[HSE06, on r2SCAN's cells] As2 Ca1 Cu2 Mg1 [P2₁/m]: rate of change of the HSE06 band gap with pressure = -18.3 meV per GPa, HSE06 band gap volume deformation potential = 1.36 eV
[HSE06, on r2SCAN's cells] Al3 B1 C3 [P6₃/mmc]: rate of change of the HSE06 band gap with pressure = 4.6 meV per GPa, HSE06 band gap volume deformation potential = -0.74 eV